Calculated properties

clean SnO₂(110) (rutile), reaction Sn* + Htfac(g) → Sn(tfac)* + H* (on O) (tfac = trifluoroacetylacetonate) at a top Sn atom (originally bonded to 5 O), 1.29 nm² cell by HSE06-D3(BJ)//r2SCAN+rVV10 (remark: not checked against measurements; sensitive to the slab's thickness) -> reaction energy of the ligand's uptake -3.07 eV